PbZn$_3$Se$_2$Te$_2$ in Cm; GGA-PBEsol (remark: without LO-TO splitting); highest-frequency Γ mode without LO–TO splitting: 219 cm-1
Co$_2$PtNiAlSi in I2$_1$2$_1$2$_1$; LDA; D(E) averaged from about 0.4 eV below to about 0.4 eV above E$_F$: 0.963 states/eV per atom
SnHf2SiO8 in Immm; GGA-PBEsol; wavenumber of the lowest-lying optical phonon at the Brillouin zone centre (negative if imaginary): 42.41 cm-1; average high-frequency dielectric constant: 4.546; lattice thermal conductivity (κ$_{xx}$ + κ$_{yy}$ + κ$_{zz}$)/3 at 300 K: 11.91 W/(m K); average lattice thermal conductivity of the isotopically pure crystal at 300 K: 12.03 W/(m K); polarization-averaged long-wavelength refractive index: 2.132
ZrAuAl in F$\bar{4}$3m; GGA-PBEsol (remark: doubtful: two programs disagree under PBEsol); hole conductivity effective mass (directional harmonic mean): 0.244 m_e
V$_3$Au$_2$ in I4/mmm; GGA-PBEsol; ΔE$_f$: -0.10 eV per atom
CsRbCa$_2$Sb$_2$ in P4mm; r²SCAN; ΔE$_f$: -1.01 eV per atom
LiZrIn6 in P4/mmm; GGA-PBEsol; volume per atom: 21.8 Å³ per atom
Ca$_2$AuAs in Fm$\bar{3}$m; MS2; ΔE$_f$: -0.93 eV per atom
MgZn$_2$SeTe$_2$ in Imm2; PET-OMat-S (machine-learned potential); volume per atom: 28.9 Å³ per atom
AgCuIn$_2$Te$_4$ in I$\bar{4}$2m, (001) in-plane biaxial strain of +2%, no out-of-plane cell relaxation; GGA-PBEsol; wavenumber of the lowest-lying optical phonon at the Brillouin zone centre (negative if imaginary): 40.89 cm-1
KMgBi in P4/nmm, P = 4 GPa; HSE; volume per atom: 29.5 Å³ per atom
Cd$_4$SSe$_2$Te in P$\bar{4}$m2; GGA-PBEsol; volume per atom: 28.7 Å³ per atom
Nb4Ni4SiGe3 in I4mm, -0.75% uniaxial strain along [110]; optB88-vdW; D(E) averaged from about 0.4 eV below to about 0.4 eV above E$_F$: 0.720 states/eV per atom
SrIn2O4 in Pnma, -1.2% uniaxial strain along [001]; r²SCAN; calculated VBM–CBM gap: 2.60 eV; vs expt.: unstrained SrIn2O4 (tunnel structure, Pnma): band gap 3.6 eV
Sr$_4$GeS$_5$ in I4/mmm; WC; hole conductivity effective mass (directional harmonic mean): 0.250 m_e
GaScGe$_2$O$_7$ in C2; SevenNet-l3i5 (machine-learned potential); bulk modulus K: 138 GPa